{"formula": "fluorite-type PtAl2", "sg": "Fm-3m", "case": "Zn substituting for Pt, 6.25% Zn", "xc": "DFT (r2SCAN)", "a [Å]": 5.906, "mean dopant–neighbour distance over the 8 closest atoms [Å]": 2.597, "ΔV/V (per-atom volumes) [%]": 0.104}
{"formula": "rhombohedral Bi2SrS4", "sg": "R-3m, no. 166", "case": "Bi-site Pb (PbBi), sublattice concentration 1/8", "xc": "r2SCAN+D3(BJ)", "a [Å]": 4.091, "length of lattice vector c [Å]": 38.20, "mean dopant–neighbour distance over the 6 closest atoms [Å]": 2.918, "ΔV/V (per-atom volumes) [%]": -0.389}
{"formula": "tetragonal Au4MgBa2Si3", "sg": "P-4m2, no. 115", "case": "Si-site As (AsSi) (4-fold site), sublattice concentration 1/12", "xc": "DFT (r2SCAN)", "a [Å]": 4.549, "length of lattice vector c [Å]": 10.66, "mean dopant–neighbour distance over the 4 closest atoms [Å]": 2.880, "ΔV/V (per-atom volumes) [%]": 0.697}
{"formula": "monoclinic SiO2", "sg": "C2/m, no. 12", "case": "Si-site Mg (MgSi) (site 1 of 2), sublattice concentration 1/12", "xc": "DFT (r2SCAN)", "a [Å]": 11.97, "unit cell dimension b [Å]": 9.005, "length of lattice vector c [Å]": 4.867, "mean dopant–neighbour distance over the 4 closest atoms [Å]": 1.897, "ΔV/V (per-atom volumes) [%]": 2.911}
{"formula": "Al2SiO5", "sg": "Pnnm", "case": "Ge substituting for Si, 1 in 4", "xc": "hybrid DFT (HSE06)", "a [Å]": 7.827, "unit cell dimension b [Å]": 7.937, "length of lattice vector c [Å]": 5.581, "mean dopant–neighbour distance over the 4 closest atoms [Å]": 1.735, "ΔV/V (per-atom volumes) [%]": 1.460}
{"formula": "tetragonal Co2CuTe4", "sg": "I41/amd, no. 141", "case": "Te-site P (PTe), sublattice concentration 1/16", "xc": "DFT (r2SCAN)", "a [Å]": 7.514, "length of lattice vector c [Å]": 10.61, "mean dopant–neighbour distance over the 4 closest atoms [Å]": 2.300, "ΔV/V (per-atom volumes) [%]": -2.300}
{"formula": "monoclinic ordered PbSn2S1.5Se1.5", "sg": "P2/m, no. 10", "xc": "DFT (PBEsol)", "a [Å]": 7.207, "unit cell dimension b [Å]": 4.168, "length of lattice vector c [Å]": 10.22}
{"formula": "monoclinic LaSr2O3", "sg": "C2/m, no. 12", "xc": "DFT (r2SCAN)", "a [Å]": 6.298, "unit cell dimension b [Å]": 10.96, "length of lattice vector c [Å]": 3.641, "mass density [g/cm^3]": 5.865, "mean NN distance [Å]": 2.552, "mean interatomic distance between strontium and its 6 nearest neighbouring atoms [Å]": 2.592}